Computed values

* ScGaAlN₃ (space group No. 156): MACE-MPA-0+D3(BJ) (machine-learned potential) formation enthalpy -1.23 eV atom⁻¹
* wurtzite mercury telluride, (10-10) surface plane, 4.0 Å slab: PBEsol valence band maximum below the vacuum level 5.04 eV; vs lab value: HgTe (F-43m): ionisation energy = 5.5 eV (photoelectric threshold)
* CsKAg₄Cl₄IBr (space group No. 6), neutral O at an interstitial site (Oᵢ), 24-site supercell, all Δμ = 0 relative to the elemental phases: PBE+D3(BJ) (remark: doubtful: it includes the strain energy of another functional's geometry) ΔEf 0.66 eV
* rock-salt yttrium nitride (space group No. 225), (110) surface plane, 5.1 Å slab: PET-OMAD-S (machine-learned potential) surface energy 2.65 J/m^2